Calculated properties

PW91 run on gamma′-Fe4N [Pm-3m], (111)-layered antiferromagnetic order (remark: doubtful: it includes the strain energy of another functional's geometry) finished: E − EFM (reference started ferromagnetic) = 139.6 meV per Fe atom
DFT-LDA run on L10 PdFe, NM calculation (remark: doubtful: it includes the strain energy of another functional's geometry) finished: E − EFM (reference started ferromagnetic) = 601.4 meV per Fe atom